Simulation summary

r²SCAN+rVV10 gives Au2ThF8 in P-1, triclinic a shear modulus μ of 18 GPa and an E of 46 GPa.
r2SCAN meta-GGA predicts that Sc4BSe3 in Cmmm, orthorhombic has a shear modulus μ of 63 GPa and an E of 153 GPa.
r²SCAN+rVV10 gives orthorhombic palladium diselenide in Pbca, orthorhombic a shear modulus μ of 22 GPa and an E of 58 GPa.
r2SCAN meta-GGA predicts that trititanium pentoxide in C2/m, monoclinic has a shear modulus μ of 69 GPa and an E of 183 GPa.
r²SCAN+rVV10 gives Ba2BiInS5 in Cmc2_1, orthorhombic a shear modulus μ of 23 GPa and an E of 60 GPa.
r2SCAN meta-GGA gives SrFeSbO6 in P312, trigonal a shear modulus μ of 49 GPa and an E of 128 GPa.
r2SCAN meta-GGA gives Sc2SbSe in Pmmn, orthorhombic a shear modulus μ of 48 GPa and an E of 119 GPa.
r2SCAN meta-GGA predicts that Hf2MnCo5B2 in P4/mbm has a shear modulus μ of 134 GPa and an E of 333 GPa.